First-principles data

compound  system  method  remark  ΔE_pass vs. gas-phase H2 and F2 molecules, negative if exothermic, EF at the mid-gap of a-InGaZnO4 [eV]  passivation reaction energy (negative if exothermic) from HF (Fermi level at mid-gap of amorphous InGaZnO4) [eV]
O vacancy with extra H and F, near the a-Al2O3/a-InGaZnO4 interface  depth in a-Al2O3 = 0.6 Å, relative to interface 1  HSE06  one site in one model; a lower structure may be missing; not checked against measurements  -4.80  -1.90
complex of an O vacancy with extra H and F near the SiO2/InGaZnO4 interface (both amorphous, model 2)  depth in a-InGaZnO4 = 0.5 Å, relative to interface 2  HSE06  one site in one model; the defect moves or rebonds away from this site; a lower structure may be missing; not checked against measurements  -4.35  -1.45